Calculated properties

Crystal & Case & Functional & Calculated band gap [eV] \\
\hline
L12 TaIr3 & under biaxial strain of +2.25% in the (001) plane & r²SCAN & 0.00 \\